First-principles data

Task: estimate the HSE03 result for a neutral Rb vacancy in RbNiCl3 [P63/mmc] (30-atom cell).
Answer: theoretical widest gap near the Fermi level 3.280 eV, theoretical gap between filled and empty levels 0.000 eV, net spin moment of the cell 11 μB and largest spin moment on one atom 1.585 μB